{"compound": "melt-quenched amorphous InGaZnO4 (quench rate 270 K/ps)", "system": "O atom (bonded to 2 In and 2 Zn; 2.74 Å from the defect) at an O vacancy holding two H (charge +2; as one H on metal and a hydroxyl; the missing O was bonded to 2 Ga and 1 Zn; nearest metals Ga at 1.8 Å, Zn at 1.9 Å, Ga at 2.4 Å, In at 2.8 Å and Zn at 3.6 Å)", "method": "LAK on r2SCAN geometries", "remark": "such values missed their lab check; a learned potential made the glass; includes a lasting rearrangement of the glass", "quadrupole coupling C_Q of ¹⁷O [MHz]": -2.33}